{"formula": "tetragonal ordered Si₀.₇₅Ge₀.₂₅S₂", "sg": "I4̄2m", "xc": "r2SCAN+rVV10", "remark": "doubtful: it includes the strain energy of another functional's geometry", "formation energy [eV per atom]": -0.7}
{"formula": "monoclinic Ca₃Cd₂As₄", "sg": "C2/m", "xc": "r²SCAN", "calculated band gap [eV]": 0.0}
{"formula": "cubic perovskite barium titanate", "case": "-1.6% biaxial strain parallel to (001)", "xc": "HSE06", "calculated band gap [eV]": 3.2, "measured": "unstrained BaTiO3 (Pm-3m): band gap = 3.41 eV (thermal gap from high-temperature equilibrium conductivity (above 600 C), conductivity minimum vs PO2)"}
{"formula": "CdHfN2", "sg": "P3m1", "xc": "LDA", "bulk modulus [GPa]": 195}
{"formula": "rhombohedral Ga₄NAs₂Sb", "sg": "R3m", "xc": "r²SCAN", "volume [Å³ per atom]": 21}
{"formula": "trigonal CdBi₂O₆", "sg": "P3̄1m", "xc": "r²SCAN", "elastic constant C33 [GPa]": 107.8, "elastic constant C44 [GPa]": 34.68, "Poisson's ratio (Hill average)": 0.335, "longitudinal speed of sound in a polycrystal [km/s]": 4.444, "transverse speed of sound in a polycrystal [km/s]": 2.212, "elastic Debye temperature [K]": 305.1}
{"formula": "orthorhombic zirconium pentatelluride", "sg": "Cmcm", "case": "-2% biaxial strain parallel to (001)", "xc": "rev-vdW-DF2", "energy relative to the unstrained cell [meV/atom]": 4.666, "mean in-plane stress, positive in tension [GPa]": -1.100}
{"formula": "Na5AuCl4", "sg": "C2/m", "xc": "HSE06", "volume [Å³ per atom]": 24}
{"formula": "Li", "sg": "Fm-3m", "xc": "MEAM (force field)", "shear modulus (Hill average) [GPa]": 5.62, "Young's modulus (Hill average) [GPa]": 14.75, "Poisson's ratio (Hill average)": 0.311, "measured": "Li (bcc, Im-3m): Young's modulus = 11.5 GPa, Poisson's ratio = 0.36 (polycrystal, derived from measured elastic moduli); Li (phase not stated): shear modulus = 4.24 GPa (83 K)"}
{"formula": "cubic TiFeCoGe", "sg": "F4̄3m", "xc": "PBEsol", "magnetic moment [μB per atom]": 0.3}
{"formula": "tetragonal zinc diarsenide", "sg": "I4₁22", "xc": "HSE06", "remark": "doubtful: it includes the strain energy of another functional's geometry", "energy relative to the P-3m1 structure [meV/atom]": -298.0}
{"formula": "Mn6GaGe", "sg": "P4/mmm", "case": "-1% biaxial strain in the (100) plane", "xc": "HSE06", "calculated band gap [eV]": 0.0}